First-principles data

| Crystal | Case | Theory | Remark | Stable charge across the gap of Si [e] |
|---|---|---|---|---|
| interstitial O near the interface of SiO2 on Si(001) | 2.8 Å into the Si from interface 1, bonded to 2 Si at charge 0 | r2SCAN | one site in one model; shallow levels aren't counted | 0.00 |